Calculated properties

Calculations on Ag1 Mn1 P2 Se6 (No. 5) with r²SCAN+rVV10 yield a minimum phosphorus–selenium bond distance d_min of 2.19 Å, a minimum manganese–selenium bond distance d_min of 2.62 Å and a minimum silver–selenium bond distance d_min of 2.83 Å.
Calculations on Na2TlSn2Cl7 (Imm2) with r²SCAN+rVV10 yield a calculated minimum direct band gap of 2.09 eV and a calculated energy gap including spin-orbit interaction of 1.96 eV.